1. bare RuAl(110), S atom (in C4H4S; bonded to C, and to 2 Ru and Al of the surface) of reacted thiophene (rearranged), coverage 1.00 per nm²: RPBE ΔSCF on r2SCAN+rVV10 geometries (remark: its lab check passed, but had no case like this; other products may be lower) S 2p3/2 BE (vs. E_F, one-point calibration to experiment) 162.49 eV
2. pristine molybdenum (110) substrate, S atom (in C4H9S; bonded to C, and to 3 Mo of the surface) of reacted BuSH (split into C4H9S (on Mo) and H (on Mo)), θ = 0.89 nm⁻²: PBEsol ΔSCF on r2SCAN+rVV10 geometries (remark: its lab check passed, but had no case like this; other products may be lower) S 2p3/2 BE (vs. E_F, one-point calibration to experiment) 162.82 eV